- Si in fcc Al (at the Σ3 (112)[1-10] STGB), on Al sites, solute coverage 2.56 atoms/nm²: r2SCAN (remark: the solute changed the boundary's structure) nearest-neighbor Si-Al distance (shortest) 2.64 angstrom, expansion normal to the boundary relative to the clean boundary -0.25 angstrom